{"compound": "hydroxylated α-cristobalite SiO2(101) (4.9 OH/nm², single silanols)", "system": "etch step (*O)SiF2(CH3) + H2O(g) → *OH + SiF2(CH3)(OH)(g) (H2O breaking the last Si-O back bond), 1.63 nm² cell", "method": "r2SCAN+rVV10", "remark": "not checked against measurements", "reactant adsorption energy (negative if bound) [eV]": -0.71, "energy of the separated products relative to the separated reactants [eV]": 0.33, "reaction energy before product desorption (relative to isolated reactants) [eV]": -0.38, "desorption energy of the gas-phase product [eV]": 0.71}